Simulation summary

Q: What does r2SCAN give for BiPtSe in P2₁3?
A: The maximum phonon wavenumber is 171 cm^-1, the phonon band center is 113 cm^-1, the first-moment Debye temperature is 218 K, the largest phonon band gap is 12 cm^-1, the zero-point energy is 21.1 meV per atom and the c_v at 298 K is 0.151 J g⁻¹ K⁻¹.

Q: What does r2SCAN give for InNbTeO₅(TeO₃) in Pca2₁?
A: The maximum phonon wavenumber is 922 cm^-1, the phonon band center is 349 cm^-1, the first-moment Debye temperature is 669 K, the largest phonon band gap is 13 cm^-1, the zero-point energy is 64.8 meV per atom and the c_v at 298 K is 0.390 J g⁻¹ K⁻¹.

Q: What does r2SCAN give for Mg₂Pt₃O₈ in C2/m?
A: The maximum phonon wavenumber is 722 cm^-1, the maximum ω_LO(Γ) is 721 cm^-1, the phonon band center is 402 cm^-1, the first-moment Debye temperature is 770 K, the largest phonon band gap is 8 cm^-1 and the zero-point energy is 74.7 meV per atom.

Task: estimate the r²SCAN+rVV10 result for Pt₂Se₃S in P-3m1 (remark: may be too low, without LO-TO splitting).
Answer: maximum phonon wavenumber 336 cm^-1

Task: estimate the r2SCAN result for Cu₄TiTe₄ in I-42m.
Answer: maximum phonon wavenumber 291 cm^-1, maximum ω_LO(Γ) 285 cm^-1, phonon band center 137 cm^-1, first-moment Debye temperature 263 K, largest phonon band gap 86 cm^-1 and zero-point energy 25.5 meV per atom

Q: What does r²SCAN+rVV10 give for K2PtCl6-type Cs₂TcCl₆?
A: The maximum phonon wavenumber is 344 cm^-1, the maximum ω_LO(Γ) is 341 cm^-1, the phonon band center is 151 cm^-1, the first-moment Debye temperature is 290 K, the largest phonon band gap is 84 cm^-1 and the zero-point energy is 28.1 meV per atom.

Task: estimate the r2SCAN result for BaIrF₆ in R-3.
Answer: maximum phonon wavenumber 626 cm^-1, maximum ω_LO(Γ) 617 cm^-1, phonon band center 268 cm^-1, first-moment Debye temperature 513 K, largest phonon band gap 182 cm^-1 and zero-point energy 49.8 meV per atom

Q: What does r2SCAN give for Sr₂SnO(PO₄)₂ in C2/c?
A: The maximum phonon wavenumber is 1177 cm^-1, the maximum ω_LO(Γ) is 1177 cm^-1, the phonon band center is 443 cm^-1, the first-moment Debye temperature is 850 K, the largest phonon band gap is 108 cm^-1 and the zero-point energy is 82.4 meV per atom.

Task: estimate the r²SCAN+rVV10 result for Eu₄OCl₆ in P6₃mc.
Answer: maximum phonon wavenumber 408 cm^-1, maximum ω_LO(Γ) 408 cm^-1, phonon band center 151 cm^-1, first-moment Debye temperature 290 K, largest phonon band gap 136 cm^-1 and zero-point energy 28.1 meV per atom

Task: estimate the r2SCAN result for SrIrO4 in Pbcm (remark: may be too low, without LO-TO splitting).
Answer: maximum phonon wavenumber 765 cm^-1

Task: estimate the r2SCAN result for Ca2AgRh3O8 in R3m (remark: may be too low, without LO-TO splitting).
Answer: maximum phonon wavenumber 632 cm^-1

Q: What does r2SCAN give for Ag₄TeSe₅ in I4/m?
A: The maximum phonon wavenumber is 167 cm^-1, the phonon band center is 98 cm^-1, the first-moment Debye temperature is 189 K, the largest phonon band gap is 0 cm^-1, the zero-point energy is 18.3 meV per atom and the c_v at 298 K is 0.256 J g⁻¹ K⁻¹.